Simulation summary

## Cd5ZnSSe5 [Cm, #8]
SevenNet-l3i5 (machine-learned potential) results
formation energy from the elements: -0.64 eV atom⁻¹

## ZrTiGe2 [Amm2, #38]
PBE results
formation energy from the elements: -0.52 eV atom⁻¹

## In4GaAlAs5P [Cm, #8]
PBEsol results
remark: doubtful: it includes the strain energy of another functional's geometry
formation energy from the elements: -0.24 eV atom⁻¹

## GeSc2SeTeS2 [Imm2]
PET-OMAD-S (machine-learned potential) results
formation energy from the elements: -1.18 eV atom⁻¹

## SrCaZrTiO6 [I-4, #82]
MACE-MPA-0 (machine-learned potential) results
formation energy from the elements: -3.32 eV atom⁻¹

## VSiC2 [P3m1, #156]
PBEsol results
formation energy from the elements: 0.06 eV atom⁻¹

## MoSSe [Cm, #8]
LDA results
remark: doubtful: it includes the strain energy of another functional's geometry
formation energy from the elements: -0.89 eV atom⁻¹

## MnS [Fm-3m]
PBEsol results
remark: not the ground state; doubtful
formation energy from the elements: -0.47 eV atom⁻¹
experiment: MnS (cubic): formation enthalpy -214.2 kJ/mol (298 K)

## Mg2Cd2HgTe5 [C2, #5]
vdW-DF-cx results
remark: doubtful: it includes the strain energy of another functional's geometry
formation energy from the elements: -0.49 eV atom⁻¹

## K2NaAlH6 [Fm-3m, #225]
LDA results
formation energy from the elements: -0.34 eV atom⁻¹

## In3AlO6 [R3]
PBEsol results
formation energy from the elements: -1.99 eV atom⁻¹

## TaNbSe3 [P21/m, #11]
PET-MAD-S 1.6 (machine-learned potential) results
formation energy from the elements: -0.94 eV atom⁻¹

## Heusler Co2ZnGe
LDA results
formation energy from the elements: -0.16 eV atom⁻¹

## Sc2AlN3 [Immm]
PBEsol results
remark: doubtful: it includes the strain energy of another functional's geometry
formation energy from the elements: -1.76 eV atom⁻¹

## Ti2TaNbRu8Al4 [I4/mmm, #139]
PET-OMat-S (machine-learned potential) results
formation energy from the elements: -0.72 eV atom⁻¹

## Be3Te2S [Cc]
PET-MAD-S 1.6 (machine-learned potential) results
formation energy from the elements: -0.67 eV atom⁻¹

## NbBiCl [P3m1, #156], freestanding sheet, 1 ML
LDA results
formation energy from the elements: -0.58 eV atom⁻¹

## Hg3SeTe2 [I-4m2, #119]
r2SCAN results
formation energy from the elements: -0.20 eV atom⁻¹

## HfZrN2 [P4/mmm, #123]
PW91 results
remark: doubtful: it includes the strain energy of another functional's geometry
formation energy from the elements: -1.79 eV atom⁻¹

## HfZr4N5 [R-3m, #166]
PBE results
formation energy from the elements: -1.76 eV atom⁻¹

## Ta2W3Mo2 [Fmm2, #42]
PBE results
remark: doubtful: it includes the strain energy of another functional's geometry
formation energy from the elements: -0.04 eV atom⁻¹

## TiMoCo [Ima2]
r2SCAN results
remark: doubtful: it includes the strain energy of another functional's geometry
formation energy from the elements: -0.08 eV atom⁻¹

## lead titanate [I4/mcm, #140]
PBE results
formation energy from the elements: -2.29 eV atom⁻¹
experiment: PbTiO3 (tetragonal, P4mm): formation enthalpy -1145.2 kJ/mol (298 K)

## wurtzite tin carbide
PBEsol results
formation energy from the elements: 0.74 eV atom⁻¹